Computed values

* BiSc (P2_13): DFT (PBEsol) volumetric mass density 8.541 g cm⁻³, avg. NN distance rNN 3.027 angstrom, unit cell dimension a 5.823 angstrom, mean distance d_avg of the 13 nearest atoms from the Sc site 3.332 angstrom
* Pd4AuY (F-43m): DFT (PBEsol) average volume per atom 17 Å^3/atom
* C2H2Cl4 (P2_1/c), under 2 GPa pressure: HSE06+D3(BJ) calculated lowest direct band-gap energy E_dir 6.574 eV
* Y4S3O4 (Amm2): DFT (r2SCAN) calculated energy band gap 2.4 eV
* CuMg2 (Fm-3m), in the unit cell of Mg2Ni: EAM (force field) GH 3.08 GPa, VRH Young's modulus 9.01 GPa, elastic stiffness coefficient c11 52.01 GPa, elastic stiffness coefficient c12 33.89 GPa, elastic stiffness coefficient c44 1.19 GPa, Poisson's ratio (Voigt–Reuss–Hill average) 0.462
* BiInKH (P3m1): vdW-DF2 elastic stiffness coefficient c44 9.19 GPa, Poisson's ratio (Voigt–Reuss–Hill average) 0.254, vL (polycrystal) 2.523 km/s, polycrystalline transverse sound velocity 1.450 km/s, elastic Debye temperature θD 150.5 K
* ordered In0.6Sc0.4N (C2/m), uniaxial strain ε = +3% along [001]: AK13 calculated energy band gap 1.7 eV
* ZrIrSi (Pnma): DFT (r2SCAN) density of states N(E) averaged over approximately EF ± 0.4 eV 0.501 states/eV per atom, total energy with respect to the P-62m structure -37.24 meV/atom